The complex formed by a Ge dopant on an Al site and a Ti dopant on an Al site in 2H-AlN (charge -1, spin 1/2, about Cs symmetry, nucleus: Al with 4 N at 1.86 to 1.90 Å, 3.32 Å from the atom with the most spin, mean of 2 alike) was studied in PBEsol on HSE06 geometries, where its ²⁷Al nuclear quadrupole coupling constant (NQCC) equals -2.48 MHz and its net spin within the atom's Voronoi cell equals 0.007 electrons.
Within PBEsol on HSE06 geometries, the complex formed by a F dopant on an O site and a La dopant on an Al site in alpha-Al₂O₃ (R3̄c, no. 167) (charge 0, spin 1/2, about C1 symmetry, nucleus: Al with 5 O at 1.78 to 2.07 Å, 2.79 Å from the atom with the most spin) (remark: this charge is never the stable one; the sign means little, as η is near 1) is found to have a ²⁷Al nuclear quadrupole coupling constant (NQCC) of -4.48 MHz.